gas-phase ligand-exchange reaction GeH₄ + Al(CH₃)₃ → GeH₃CH₃ + AlH(CH₃)₂ / ωB97X-D3(BJ) / molar reaction entropy Δ_rS at T = 298 K and p = 1 bar: 15.8 J/(mol K) / ΔZPE_rxn: 2.7 kJ/mol
reaction of Rh(CH₂CHCH₂)₃ with HCl to form Rh(CH₂CHCH₂)₂Cl and CH₃CHCH₂ in the gas phase / ωB97X-D3(BJ) / molar reaction entropy Δ_rS at T = 298 K and p = 1 bar: 57.3 J/(mol K) / ΔZPE_rxn: 6.7 kJ/mol
vapor-phase exchange reaction of MoOF₄ with SiH₃N(CH₃)₂ yielding MoO(N(CH₃)₂)F₃ + SiH₃F / ωB97X-D3(BJ) / molar reaction entropy Δ_rS at T = 298 K and p = 1 bar: -1.4 J/(mol K) / ΔZPE_rxn: -0.8 kJ/mol
formation of PtH(SiHCl₂)Cl₂(CO)₂ from PtCl₂(CO)₂ and SiH₂Cl₂ by gas-phase oxidative addition / ωB97X-D3(BJ) / molar reaction entropy Δ_rS at T = 298 K and p = 1 bar: -157.9 J/(mol K) / ΔZPE_rxn: 1.9 kJ/mol
gas-phase addition pathway from MoO₂Br₂ + HCHO to Mo(HCOO)(OH)Br₂ / ωB97X-D3(BJ) / molar reaction entropy Δ_rS at T = 298 K and p = 1 bar: -142.5 J/(mol K) / ΔZPE_rxn: 11.0 kJ/mol
gas-phase reaction SiCl(CH3)3 + cyclo[OSiH2OSiH2OSiH2OSiH2] → Si(CH3)3(OSiH2OSiH2OSiH2OSiH2Cl), second reactant: a molecular model of a siloxane ring of four Si; surface modeled: silica / ωB97X-D3(BJ) / molar reaction entropy Δ_rS at T = 298 K and p = 1 bar: -157.7 J/(mol K) / ΔZPE_rxn: 2.8 kJ/mol
gas-phase addition pathway from VOCl₃ + SiH₄ to VH(SiH₃O)Cl₃ / ωB97X-D3(BJ) / molar reaction entropy Δ_rS at T = 298 K and p = 1 bar: -122.0 J/(mol K) / ΔZPE_rxn: 7.6 kJ/mol
reaction of InCl₃ with CH₃OH to form In(CH₃O)Cl₂ and HCl in the gas phase / ωB97X-D3(BJ) / molar reaction entropy Δ_rS at T = 298 K and p = 1 bar: 5.3 J/(mol K) / ΔZPE_rxn: -11.2 kJ/mol
the gas-phase ligand exchange TiI4 + TiCl4 → TiClI3 + TiCl3I / ωB97X-D3(BJ) / molar reaction entropy Δ_rS at T = 298 K and p = 1 bar: 27.4 J/(mol K) / ΔZPE_rxn: 0.0 kJ/mol
reaction of SiF₄ with HCOOH to form SiF₃OCHO and HF in the gas phase / ωB97X-D3(BJ) / molar reaction entropy Δ_rS at T = 298 K and p = 1 bar: -3.4 J/(mol K) / ΔZPE_rxn: -7.7 kJ/mol
gas-phase reaction Al(CH3CH(CH3)O)(CH3)2 + B(OH)(OSiH3)2 → Al(OB(OSiH3)2)(CH3CH(CH3)O)(CH3) + CH4, second reactant: a molecular model of boron's hydroxyl; surface modeled: silica / ωB97X-D3(BJ) (remark: the new group bends back onto the metal, which a surface may not allow) / molar reaction entropy Δ_rS at T = 298 K and p = 1 bar: -74.7 J/(mol K) / ΔZPE_rxn: 0.7 kJ/mol
gas-phase reaction Hf(MeCp)2(CH3)2 + Si(NH2)4 → Hf(NHSi(NH2)3)(MeCp)2(CH3) + CH4, second reactant: a molecular model of an amino group; surface modeled: silicon nitride / ωB97X-D3(BJ) / molar reaction entropy Δ_rS at T = 298 K and p = 1 bar: -34.8 J/(mol K) / ΔZPE_rxn: -0.6 kJ/mol
the gas-phase abstraction MoO2Cl2 + SiCl3 → MoO2Cl + SiCl4 / ωB97X-D3(BJ) / molar reaction entropy Δ_rS at T = 298 K and p = 1 bar: -4.9 J/(mol K) / ΔZPE_rxn: -0.1 kJ/mol
gas-phase ligand-exchange reaction Al(CH₃)₃ + AlI₃ → Al(CH₃)₂I + Al(CH₃)I₂ / ωB97X-D3(BJ) / molar reaction entropy Δ_rS at T = 298 K and p = 1 bar: 27.5 J/(mol K) / ΔZPE_rxn: 2.0 kJ/mol
reaction of Ga(CH₃)₃ with N₂H₄ to form Ga(NH₂NH)(CH₃)₂ and CH₄ in the gas phase / ωB97X-D3(BJ) / molar reaction entropy Δ_rS at T = 298 K and p = 1 bar: -24.3 J/(mol K) / ΔZPE_rxn: -1.1 kJ/mol
bimolecular abstraction CuI + SiH₃ → Cu + SiH₃I in the gas phase / ωB97X-D3(BJ) / molar reaction entropy Δ_rS at T = 298 K and p = 1 bar: -36.0 J/(mol K) / ΔZPE_rxn: 9.6 kJ/mol